Simulation summary

compound, space group, method, result, observed
F₄Sn, "Fdd2, orthorhombic", r2SCAN+rVV10, formation energy -2.6 eV/atom, "F4Sn (I4/mmm): formation enthalpy = -1188 kJ/mol, or -2.463 eV/atom (298.15 K)"
Br₃K₃Mg₄Se₄, "Cmc2₁, orthorhombic", r2SCANh, calculated least direct gap 3.51 eV; density 2.96 g/cm³; energy above competing phases 43 meV/atom, -
Ag₄Al₃Mg, "Im-3m, cubic", r2SCAN, volume 16 Å³/atom, -
BBiHf, "P-3m1, trigonal", r2SCAN+rVV10, volume 19 Å³/atom, -
MnNi2P2, P-4m2, "the learned potential PET-OMATPES, at its own relaxed structure and not DFT's", volume by a learned potential 14.94 Å³ per atom; formation energy by a learned potential -0.421 eV per atom; energy above rivals by a learned potential 166 meV per atom, -
Bi₂O₅Tc, "C2/c, monoclinic", "a learned potential, on a structure that the potential relaxed and DFT didn't", "volume by a learned potential, on a structure that it relaxed and DFT didn't 13.30 Å³ per atom; formation energy by a learned potential, on a structure that it relaxed and DFT didn't -1.302 eV per atom; energy above rivals by a learned potential, on a structure that it relaxed and DFT didn't 16 meV per atom", -
Ba₃CoCuO₈V, "Cm, monoclinic", r2SCAN, magnetic moment 0.0 μB/atom, -
I₂SiTm₂, "R-3m, rhombohedral", optB86b-vdW, formation energy -1.1 eV/atom, -
CrF₄V, "C2/m, monoclinic", r2SCAN+U, volume 13 Å³/atom, -
KO₆OsW, "Imma, orthorhombic", r2SCAN+rVV10, magnetic moment 0.0 μB/atom, -
ClLuO, "P6₃mc, hexagonal", GW (G0W0@r2SCAN), calculated band gap 7.0 eV, -
Pd₂S₆TeV₃, "P-62m, hexagonal", PBEsol+DMFT at 600 K with a fixed double counting, "magnetic ions' share of the states at the poorer edge of the gap by DMFT, taken as 0 if there is no gap or a wide band sets it 0.0 %", -